* La₂Au (Fm3̄m): SevenNet-0 (machine-learned potential) bulk modulus B0 45 GPa